Simulation summary

We ran revPBE on AuAlTeSe in P4/nmm (-1.5% biaxial strain in the (001) plane) and found that its electronic density of states near the Fermi level (within about 0.2 eV) is 0.219 states/eV per atom.

We ran PBE on ordered MgS0.75Te0.25 in Cm (under 4 GPa) and found that its average volume per atom is 23.7 Å³ per atom.

When Ba2HfNbO6 in P4/mmm (under 8 GPa) is calculated with PW91, the electronic density of states near the Fermi level (within about 0.2 eV) is 0.216 states/eV per atom.

When Tl2MgZnH6 in Fm-3m (+1.6% biaxial strain in the (110) plane) is calculated with PBE, the average volume per atom is 13.2 Å³ per atom.

When gamma-TiAl (uniaxially strained by -1% along [100]) is calculated with PBE, the electronic density of states near the Fermi level (within about 0.2 eV) is 0.902 states/eV per atom, the average Fermi velocity is 3.716 10⁵ m/s, the elastic strain energy is 0.876 meV atom⁻¹ and the axial stress under uniaxial loading (tensile positive) is -1.696 GPa.

When a two-dimensional (2D) nanosheet of ZnO is calculated with LDA (remark: doubtful), the average in-plane Young's modulus Y2D is 61.92 N/m.

We ran PBE on InSn5 in F222 and found that its distance from In to its farthest first-shell neighbor is 3.227 angstrom.

We ran PBEsol on rutile HfO2 in P42/mnm and found that its ε(0) is 26.1. Experimentally, HfO2 (phase not stated) has a static permittivity of 25 (298 K).

When IrPtCu9Al in Imm2 (under biaxial strain of -4.5% in the (001) plane) is calculated with MACE-MPA-0 (machine-learned potential), the average volume per atom is 12.3 Å³ per atom.

We ran HSE06 on Lu2ScAlO6 in P-6m2 and found that its computed direct gap Eg,dir is 4.851 eV.

We ran LDA on Ta3VO10 in Pm (+3.6% biaxial strain parallel to (001), zero out-of-plane strain) (remark: doubtful) and found that its electron effective mass m* is 3.54 m0.

When SbB3N4 in Pmm2 (constrained to the AlB3N4 lattice) is calculated with PBE+D3(BJ), the mean nearest-neighbour distance is 1.487 angstrom and the average distance from the Sb site to its 3 nearest neighbors is 1.820 angstrom.

We ran MACE-MPA-0 (machine-learned potential) on Ti2IrCo5 in Amm2 and found that its G_VRH is 71.76 GPa, its E_Hill is 190.9 GPa, its VRH Poisson's ratio is 0.330, its isotropic aggregate VP is 5.361 km s⁻¹, its polycrystalline transverse sound velocity is 2.700 km s⁻¹ and its Debye temperature from elastic wave velocities is 390.6 K.

We ran PBE on Mg2AuIn in Pmm2 (remark: without LO-TO splitting) and found that its highest phonon wavenumber at q = 0 (without LO–TO splitting) is 251 cm⁻¹.

When Ga3Al3N5P in Cm (+3% biaxial strain parallel to (001), zero out-of-plane strain) is calculated with PBEsol, the computed bandgap energy is 0.00 eV.

We ran PET-MAD-S 1.6 (machine-learned potential) on ordered Si3.5Ge1.5C2 in R3m and found that its G_VRH is 76.38 GPa, its E_Hill is 190.3 GPa, its c11 is 201.3 GPa, its c12 is 52.40 GPa, its c13 is 84.19 GPa and its c33 is 321.2 GPa.

We ran HSE06@PBE on In2GaAl3P6 in P-4m2 (-1% biaxial strain in the (110) plane) and found that its computed direct gap Eg,dir is 2.261 eV.

When ordered Si0.5Ge0.5 in P3m1 is calculated with PBEsol, the formation energy is 0.02 eV atom⁻¹.

We ran HSE06@PBE on Rb2PdF6 in Fm-3m (under biaxial strain of -3% in the (001) plane) and found that its computed bandgap energy is 4.37 eV.

When Co2FeZn in P4/mmm is calculated with PBE, the mass density is 8.473 g/cc, the mean nearest-neighbour distance is 2.459 angstrom, the lattice parameter a is 2.865 angstrom and the average distance from the Zn site to its 8 nearest neighbors is 2.518 angstrom.

When Cd3ZnSe2Te2 in P3m1 is calculated with r2SCAN, the Debye temperature from elastic wave velocities is 175.3 K.

When MoIr in R-3m is calculated with PBE, the electronic density of states near the Fermi level (within about 0.2 eV) is 0.823 states/eV per atom and the average Fermi velocity is 6.165 10⁵ m/s.

We ran PBE on Ba3ZrHf2O9 in Cmmm (on the lattice of Ba3ZrTi2O9) and found that its mean nearest-neighbour distance is 2.225 angstrom and its average distance from the Hf site to its 6 nearest neighbors is 2.056 angstrom.

We ran r2SCAN on SnZrO3 in R3m (under biaxial strain of -1% in the (0001) plane) and found that its elastic strain energy is 2.644 meV atom⁻¹ and its mean in-plane stress (negative in compression) is -2.884 GPa.

We ran GW (G0W0 from PBE) on ordered CaZr0.5Ti0.5O3 in P4mm and found that its computed direct gap Eg,dir is 4.631 eV.

We ran PBEsol on ordered W0.5Mo0.5C in Pmm2 (uniaxially strained by -0.8% along [010]) and found that its average volume per atom is 10.2 Å³ per atom.

When MgCuBi in P4/nmm is calculated with PET-OMat-S (machine-learned potential), the c11 is 79.55 GPa, the c12 is 26.63 GPa, the c13 is 37.80 GPa, the c33 is 80.51 GPa and the c44 is -35.35 GPa.

We ran PBE on a two-dimensional (2D) nanosheet of GaSbSeTe2 (remark: doubtful) and found that its ionization potential is 5.32 eV.

When 8H-ZnS (under biaxial strain of -1% in the (0001) plane) is calculated with Stillinger-Weber (force field), the elastic strain energy is 1.401 meV atom⁻¹ and the mean in-plane stress (negative in compression) is -1.216 GPa.

When LaScO3 in C2/m (-1.5% biaxial strain parallel to (100), zero out-of-plane strain) is calculated with PBEsol, the electron effective mass m* is 0.99 m0.

We ran PBEsol on chalcopyrite CuAlSe2 (under biaxial strain of +1.5% in the (001) plane) (remark: without LO-TO splitting) and found that its highest phonon wavenumber at q = 0 (without LO–TO splitting) is 352 cm⁻¹.

When antifluorite Mg2Sn is calculated with PBEsol, the formation energy is -0.22 eV atom⁻¹. Measurements on it find a formation enthalpy of -76.57 kJ/mol, or -0.2645 eV/atom.